First-principles data

r²SCAN predicts that a perfect crystal of hcp Ru (pulled normal to (10-13) at 0 K with the lateral lattice held and no shear, in its smallest cell, which allows no slip) has a mean transverse (lateral) stress at maximum normal stress, positive in tension of 18.6 GPa.